At the DFT-HSE06 level, Ba2PbScTi2O9 [P-3m1] shows a V/N of 13 Å³ per atom. According to BEEF-vdW, Ca2CdSeO6 [Fm-3m] has a m_e* of 0.22 m₀.